Q: What does PBEsol give for randomly placed Br atoms on Mo sites in Mo [Im-3m] (3.0 per 100 lattice sites)?
A: The minimum Br–Br nearest-neighbor distance is 3.00 Å, the shortest Br–Mo distance is 2.54 Å and the minimum Mo–Mo nearest-neighbor distance is 2.62 Å.